Computed values

| Formula | Symmetry | System | Theory | Remark | Result |
|---|---|---|---|---|---|
| ordered AlSe0.5S0.5 | - | Sb_Se in a sheet, substitution level 1/9 | PBE+D3(BJ) | doubtful | net spin moment of the cell 0.999 μB |
| WMoS3Te | P3m1 | Sb substituting for Te, 1 in 4 | vdW-DF | doubtful: the moment doesn't fit the electron count, so bands are partly filled on this k-mesh | net spin moment of the cell 0.616 μB; largest spin moment on one atom 0.097 μB |